First-principles data

With rev-vdW-DF2, we obtain for Mg substituted for one Si atom in the top plane of the Si-terminated hexagonal MoSi$_2$(10$\bar{1}$1) surface (remark: this method missed its lab check on pure metals) a substitution energy of Mg for Si relative to bulk Mg and bulk Si of 0.14 eV and an impurity segregation energy, E(this site) − E(same site type 4.5 Å deep) of -1.12 eV. Calculations on the Pd_Ni defect at a site 3.4 Å under the (100) surface of ferromagnetically ordered Ni with BEEF-vdW on rescaled rev-vdW-DF2 geometries (remark: the same calculation in rev-vdW-DF2 missed its lab check on pure metals) yield an E$_{sub}$ (Pd from Pd(s), Ni to FM Ni(s)) of 0.26 eV and an impurity segregation energy, E(this site) − E(same site type 5.2 Å deep) of -0.01 eV. Calculations on substitutional Pd on one Si site 4.2 Å below the Si-terminated TaSi$_2$(10$\bar{1}$2) surface with rev-vdW-DF2 (remark: this method missed its lab check on pure metals) yield a substitution energy of Pd for Si relative to bulk Pd and bulk Si of 1.19 eV. With BEEF-vdW on rescaled rev-vdW-DF2 geometries, we obtain for substitutional Ga on one Si site 5.6 Å below the Si-terminated ZrSi$_2$(021) surface (c shortest, b longest axis (c < a < b)) (remark: the same calculation in rev-vdW-DF2 missed its lab check on pure metals) a Ga-on-Si defect formation energy E$_f$ (chemical potentials: gas-phase GaH$_3$ − 3/2 H$_2$ for Ga, elemental solid for Si) of -1.03 eV. With DFT (r2SCAN), we obtain for substitutional gallium on an tantalum site in a-Ta$_{75}$Si$_{25}$ (averaged over sites) (remark: not checked against measurements; a learned potential made the glass) a substitution energy relative to bulk Ga and bulk Ta of 0.20 eV. With BEEF-vdW on rescaled rev-vdW-DF2 geometries, we obtain for one Nb atom filling a single Ni vacancy 0.1 Å beneath the Ni/Si-terminated (010) facet of NiSi (b < a < c setting) (remark: the same calculation in rev-vdW-DF2 missed its lab check on pure metals) an E$_{sub}$ (Nb from Nb(s), Ni to FM Ni(s)) of 0.84 eV and an impurity segregation energy, E(this site) − E(same site type 5.0 Å deep) of -1.00 eV. With r²SCAN+rVV10 on rescaled rev-vdW-DF2 geometries, we obtain for one Zn atom filling a single Si vacancy 3.4 Å beneath the Si/Ti-terminated (210) facet of TiSi (setting with a > c > b) (remark: the same calculation in rev-vdW-DF2 missed its lab check on pure metals) a substitution energy of Zn for Si relative to bulk Zn and bulk Si of 1.27 eV and an impurity segregation energy, E(this site) − E(same site type 5.0 Å deep) of 0.09 eV. Calculations on substitutional yttrium on an zirconium site in a-Cu$_{50}$Zr$_{50}$ (averaged over sites) with RPBE on r²SCAN geometries (remark: not checked against measurements; a learned potential made the glass; only 1 site gave a value) yield a substitution energy relative to bulk Y and bulk Zr of 0.13 eV. Calculations on Zr in place of one Cu atom 5.4 Å below the Cu(100) surface with RPBE on rescaled rev-vdW-DF2 geometries (remark: the same calculation in rev-vdW-DF2 missed its lab check on pure metals) yield a substitution energy of Zr for Cu relative to bulk Zr and bulk Cu of 0.29 eV. With RPBE on rescaled rev-vdW-DF2 geometries, we obtain for one Sc atom filling a single Al vacancy 2.1 Å beneath the Al/Co-terminated (110) facet of CoAl (remark: the same calculation in rev-vdW-DF2 missed its lab check on pure metals) a substitution energy of Sc for Al relative to bulk Sc and bulk Al of 0.70 eV and an impurity segregation energy, E(this site) − E(same site type 4.1 Å deep) of -0.05 eV. With RPBE on rescaled rev-vdW-DF2 geometries, we obtain for Sc in place of one Al atom 5.3 Å below the Al-terminated Al3Ta(110) surface (remark: the same calculation in rev-vdW-DF2 missed its lab check on pure metals) a substitution energy of Sc for Al relative to bulk Sc and bulk Al of 1.04 eV. Calculations on Pd in place of one Mo atom 4.1 Å below the Si-terminated Mo3Si(110) surface with BEEF-vdW on rescaled rev-vdW-DF2 geometries (remark: the same calculation in rev-vdW-DF2 missed its lab check on pure metals) yield a substitution energy of Pd for Mo relative to bulk Pd and bulk Mo of 1.35 eV. With DFT (r2SCAN), we obtain for Na on Ni's site in amorphous Ni50Zr50 (mean over sites) (remark: not checked against measurements; a learned potential made the glass; only 2 sites gave a value) a substitution energy relative to bulk Na and bulk Ni of 3.33 eV. Calculations on substitutional gold on an tungsten site in a-W$_{64}$B$_{20}$N$_{16}$ (averaged over sites) with RPBE on r²SCAN geometries (remark: not checked against measurements; a learned potential made the glass) yield a substitution energy relative to bulk Au and bulk W of 1.71 eV. With rev-vdW-DF2, we obtain for P on one Ti site 0.2 Å below the TiN(100) surface (relaxed P position: off-site) (remark: this method missed its lab check on pure metals) a P-on-Ti defect formation energy E$_f$ (chemical potentials: gas-phase PH$_3$ − 3/2 H$_2$ for P, elemental solid for Ti) of 3.68 eV and an impurity segregation energy, E(this site) − E(same site type 4.2 Å deep) of -2.00 eV. With rev-vdW-DF2, we obtain for stepped Rh(211) with one Rh atom at a depth of 2.2 Å replaced by Pd (remark: this method missed its lab check on pure metals) a substitution energy of Pd for Rh relative to bulk Pd and bulk Rh of 0.25 eV and an impurity segregation energy, E(this site) − E(same site type 4.5 Å deep) of -0.04 eV. With DFT (r2SCAN), we obtain for substitutional rhenium on an tungsten site in a-Ta$_{40}$W$_{35}$Si$_{25}$ (averaged over sites) (remark: not checked against measurements; a learned potential made the glass; only 2 sites gave a value) a substitution energy relative to bulk Re and bulk W of -0.45 eV. With RPBE on rescaled rev-vdW-DF2 geometries, we obtain for the Si-terminated (021) surface of C49-TiSi$_2$ containing one Pd-on-Ti point defect at a depth of 4.5 Å (cell axes ordered a < c < b) (remark: the same calculation in rev-vdW-DF2 missed its lab check on pure metals; the real surface would probably be partly covered by its own adatoms) a substitution energy of Pd for Ti relative to bulk Pd and bulk Ti of 2.31 eV. With PBEsol on r²SCAN geometries, we obtain for substitutional niobium on an tantalum site in a-Ta$_{50}$Si$_{20}$N$_{30}$ (averaged over sites) (remark: not checked against measurements; a learned potential made the glass) a substitution energy relative to bulk Nb and bulk Ta of -0.15 eV. With r²SCAN+rVV10 on rescaled rev-vdW-DF2 geometries, we obtain for a single W-for-Ta substitution 3.3 Å deep in the N-terminated ε-TaN(10$\bar{1}$1) slab (remark: the same calculation in rev-vdW-DF2 missed its lab check on pure metals) a substitution energy of W for Ta relative to bulk W and bulk Ta of 1.58 eV. With rev-vdW-DF2, we obtain for stepped Mo(321) with one Mo atom at a depth of 2.3 Å replaced by Ir (remark: this method missed its lab check on pure metals) a substitution energy of Ir for Mo relative to bulk Ir and bulk Mo of 0.62 eV and an impurity segregation energy, E(this site) − E(same site type 4.0 Å deep) of 0.38 eV. Calculations on Nb in place of one Si atom 4.1 Å below the Si-terminated NbSi2(10-12) surface with rev-vdW-DF2 (remark: this method missed its lab check on pure metals) yield a substitution energy of Nb for Si relative to bulk Nb and bulk Si of 1.85 eV. Calculations on one palladium atom incorporated on the silicon sublattice in the outermost plane of the silicon-terminated (011) face of IrSi (b < a < c setting) with r²SCAN+rVV10 on rescaled rev-vdW-DF2 geometries (remark: the same calculation in rev-vdW-DF2 missed its lab check on pure metals) yield a substitution energy of Pd for Si relative to bulk Pd and bulk Si of 2.05 eV. Calculations on Ir substituting for one Rh atom at a depth of 0.2 Å in Al/Rh-terminated RhAl(110) with RPBE on rescaled rev-vdW-DF2 geometries (remark: the same calculation in rev-vdW-DF2 missed its lab check on pure metals) yield a substitution energy of Ir for Rh relative to bulk Ir and bulk Rh of 0.23 eV. Calculations on Nb_Ni in NiAl(100) (Al-terminated, site depth 4.3 Å) with BEEF-vdW on rescaled rev-vdW-DF2 geometries (remark: the same calculation in rev-vdW-DF2 missed its lab check on pure metals; the clean slab may be magnetic) yield an E$_{sub}$ (Nb from Nb(s), Ni to FM Ni(s)) of 2.46 eV. Calculations on Ga on Ta's site in amorphous Ru37Ta37N26 (mean over sites) with DFT (r2SCAN) (remark: not checked against measurements; a learned potential made the glass; only 2 sites gave a value) yield a substitution energy relative to bulk Ga and bulk Ta of 1.58 eV. Calculations on substitutional sodium on an molybdenum site in a-MoN (averaged over sites) with DFT (r2SCAN) (remark: not checked against measurements; a learned potential made the glass) yield a substitution energy relative to bulk Na and bulk Mo of 1.01 eV. With RPBE on r²SCAN geometries, we obtain for substitutional lanthanum on an zirconium site in a-Cu$_{50}$Zr$_{50}$ (averaged over sites) (remark: not checked against measurements; a learned potential made the glass; only 1 site gave a value) a substitution energy relative to bulk La and bulk Zr of 0.71 eV. With PBEsol on r²SCAN geometries, we obtain for substitutional gold on an zirconium site in a-ZrB$_2$ (averaged over sites) (remark: not checked against measurements; a learned potential made the glass) a substitution energy relative to bulk Au and bulk Zr of 2.82 eV. With PBEsol on r²SCAN geometries, we obtain for substitutional zirconium on an copper site in a-Cu$_{50}$Zr$_{50}$ (averaged over sites) (remark: not checked against measurements; a learned potential made the glass) a substitution energy relative to bulk Zr and bulk Cu of 1.19 eV. With BEEF-vdW on rescaled rev-vdW-DF2 geometries, we obtain for Cu in place of one Si atom 5.1 Å below the Si/Ti-terminated Ti5Si3(0001) surface (remark: the same calculation in rev-vdW-DF2 missed its lab check on pure metals) a substitution energy of Cu for Si relative to bulk Cu and bulk Si of 2.17 eV. With DFT (r2SCAN), we obtain for substitutional zirconium on an ruthenium site in a-Ru$_{80}$P$_{20}$ (averaged over sites) (remark: not checked against measurements; a learned potential made the glass) a substitution energy relative to bulk Zr and bulk Ru of -1.65 eV.